crystal  space group  system  theory  theoretical band-gap energy [eV]  lab value
InGaAlSb3  Cmc21  -  HSE06 hybrid DFT  0.91  -
BiNb2Ta3  Cmmm, orthorhombic  -  mBEEF  0.00  -
Zn2CuZr  F-43m, cubic  -  DFT (PBEsol)  0.00  -
MgSiO3  R32  at 4 GPa  evGW0@r2SCAN  8.92  MgSiO3 (enstatite, Pbca) at ambient pressure: band gap 8.8 eV (300 K, normal-incidence specular reflectance)
In4N3As  Pmm2  -  optB88-vdW  0.00  -
Al5As2Sb3  I-4m2  -2% biaxial strain in the (001) plane  PBEsol+D3  0.77  -
sodium tetrathiotantalate  P-43m, cubic  -  HSE06 hybrid DFT  4.03  -
Ga4SeS3  Cm  -  r2SCAN+D3(BJ)  1.87  -
RbCsTe  P4/nmm, tetragonal  ε_biax = -1.5% in the (001) plane  HSE06 hybrid DFT  2.63  -
Ag2InGaSe2Te2  C2  -  DD-PBE0  0.89  -
B2 CoAl  Pm-3m  +1.2% shear strain between [110] and [001]  GW (G₀W₀@PBEsol)  0.00  unstrained CoAl (Pm-3m): band gap 0 eV (metallic, no gap)
NbSrNO2  P4mm, tetragonal  -  HSE06 hybrid DFT  3.14  NbSrNO2 (phase not stated): band gap 1.8 eV